Simulation summary

Within WC, L12 Pt3Fe (+0.8% biaxial strain parallel to (001)) (remark: not the ground state) is found to have a net magnetic moment of 1.07 μB per atom. In the lab, unstrained Pt3Fe (disordered, Fm-3m) shows a saturation moment per atom of 1 μB (disordered by plastic deformation, 24.9 at.% Fe). Within PBEsol+SOC, AlRuCl6 (R-3m) (remark: not the ground state) is found to have a net magnetic moment of 0.00 μB per atom. Gd3Te2Se (P-3m1) was studied in HSE06 (remark: not the ground state), where its net magnetic moment equals 3.65 μB per atom. Within PBEsol, TaNiCo4 (F-43m) is found to have a net magnetic moment of 0.63 μB per atom. Within LDA, CoTiGe (P-62m) is found to have a net magnetic moment of 0.00 μB per atom. Within SOGGA11, CrBaF6 (R-3m) (pressurized to 8 GPa) is found to have a net magnetic moment of 0.25 μB per atom. Cr2PtAu5 (I4/mmm) was studied in OFR2, where its net magnetic moment equals 1.11 μB per atom. FeMn4 (I4/m) (pressurized to 6 GPa) was studied in AM05, where its net magnetic moment equals 1.07 μB per atom.